Calculated properties

formula  symmetry  system  method  volume [Å³ per atom]
Zn2Cd2Se3Te  Pm, #6  -  PET-OMAD-S (machine-learned potential)  27
ZrV2N  P4/nmm  -  PBEsol  13
Be3P2  P6_3/mmc, #194  -  PET-OMat-S (machine-learned potential)  14
AuK2Br2Cl2  Cmmm, #65  -  vdW-DF3-opt1  30
In2TlCsCl4  P2/m, #10  -  PBEsol  34
CdZn3Se3Te  P3m1  -  BEEF-vdW  27
RhAgKRbH6  P3m1, #156  -  r2SCAN+D3(BJ)-ATM+SOC  15
SnSi3  Cm, #8  biaxially strained by +1.5% in the (001) plane  r²SCAN  24